formula & system & functional & remark & log10 of the high-pressure-limit rate constant (cm³ molecule⁻¹ s⁻¹) at 100 °C & log10 of the high-pressure-limit rate constant (cm³ molecule⁻¹ s⁻¹) at 200 °C & log10 of the high-pressure-limit rate constant (cm³ molecule⁻¹ s⁻¹) at 300 °C & log10 of the high-pressure-limit rate constant (cm³ molecule⁻¹ s⁻¹) at 400 °C \\
\hline
the gas-phase reaction Si(CH3)3(NHSi(CH3)3) + SiH(NH2)3 → SiH(CH3)3 + Si(CH3)3(NHSi(NH2)3) & second reactant: a molecular model of a hydride on nitride; surface modeled: silicon nitride & transition-state theory with Eckart tunneling on PW6B95-D3(BJ)//ωB97X-D3(BJ) & not checked against measurements & -35.4 & -31.6 & -29.2 & -27.4 \\
the gas-phase reaction HF + Si(NH2)(OSiH3)3 → NH3 + SiF(OSiH3)3 & second reactant: a molecular model of an amino group on oxide; surface modeled: silicon oxynitride & transition-state theory with Eckart tunneling on CCSD(T)//ωB97X-D3(BJ) & not checked against measurements; overstated, as the saddle lies below the reactants & -18.3 & -17.5 & -17.0 & -16.6 \\
bimolecular oxidative-addition reaction between PtCl₂(CO)₂(g) and HI(g) producing PtHCl₂I(CO)₂(g) & - & transition-state theory with Eckart tunneling on PW6B95-D3(BJ)//ωB97X-D3(BJ) & the same calculation in ωB97M-V missed its lab check on rates; may be far slower at low pressure & -29.7 & -26.2 & -23.9 & -22.3 \\
AlH(CH$_3$)$_2$ + N$_2$H$_4$ → AlH(NH$_2$NH)(CH$_3$) + CH$_4$ (gas-phase protonolysis) & - & transition-state theory with Eckart tunneling on CCSD(T)//ωB97X-D3(BJ) & the same calculation in ωB97M-V missed its lab check on rates & -17.0 & -16.5 & -16.0 & -15.7 \\
gas-phase ligand exchange Pt(MeCp)(CH3)3 + Al(CH3)2Cl → Pt(MeCp)(CH3)2Cl + Al(CH3)3 & - & transition-state theory with Eckart tunneling on ωB97M-V//ωB97X-D3(BJ) & not checked against measurements & -28.4 & -25.8 & -24.0 & -22.8 \\
homogeneous gas reaction in which SiHCl$_3$ and AlI$_3$ swap ligands to yield SiHCl$_2$I and AlClI$_2$ & - & transition-state theory with Eckart tunneling on PW6B95-D3(BJ)//ωB97X-D3(BJ) & not checked against measurements & -21.9 & -20.5 & -19.6 & -18.9 \\
bimolecular oxidative-addition reaction between PtCl₂(CO)(g) and CH₃OH(g) producing PtH(CH₃O)Cl₂(CO)(g) & - & transition-state theory with Eckart tunneling on PW6B95-D3(BJ)//ωB97X-D3(BJ) & the same calculation in ωB97M-V missed its lab check on rates; may be far slower at low pressure; the pair may be trapped as a complex & -25.4 & -23.1 & -21.5 & -20.4 \\
the gas-phase reaction WCl5 + cyclo[NHSiH2NHSiH2] → W(cyclo[NSiH2NHSiH2])Cl4 + HCl & second reactant: a molecular model of a silazane ring of two Si; surface modeled: silicon nitride & transition-state theory with Eckart tunneling on r2SCAN-D4//ωB97X-D3(BJ) & not checked against measurements; a structure keeps a stray imaginary mode; overstated, as the saddle lies below the reactants; strong spin-orbit coupling is left out & -13.0 & -13.4 & -13.7 & -13.8 \\
MoCl$_5$ + CH$_3$CH(CH$_3$)OH → Mo(CH$_3$CH(CH$_3$)O)Cl$_4$ + HCl (protonolysis, gas phase) & - & transition-state theory with Eckart tunneling on PBE0-D3(BJ)//ωB97X-D3(BJ) & the same calculation in ωB97M-V missed its lab check on rates & -14.5 & -14.7 & -14.9 & -14.9 \\
silylation channel of the gas-phase MoOCl$_4$ + Si$_2$Cl$_6$ reaction leading to MoO(SiCl$_3$)Cl$_3$ + SiCl$_4$ & - & transition-state theory with Eckart tunneling on r2SCAN-D4//ωB97X-D3(BJ) & not checked against measurements & -42.6 & -36.9 & -33.2 & -30.5 \\
the gas-phase silylation Pt(CH3)2(cod) + SiH4 → Pt(SiH3)(CH3)(cod) + CH4 & cod: 1,5-cyclooctadiene & transition-state theory with Eckart tunneling on PW6B95-D3(BJ)//ωB97X-D3(BJ) & not checked against measurements & -25.2 & -22.8 & -21.2 & -20.1 \\
gas-phase reaction Si(CH3)2(N(CH3)2)2 + Si(O)(OSiH3)3 → Si(CH2)(CH3)(N(CH3)2)2 + Si(OH)(OSiH3)3 & second reactant: a molecular model of a non-bridging oxygen, which is an Si-O radical; surface modeled: silica & transition-state theory with Eckart tunneling on r2SCAN-D4//ωB97X-D3(BJ) & not checked against measurements; overstated, as the saddle lies below the reactants & -10.4 & -11.9 & -12.9 & -13.6 \\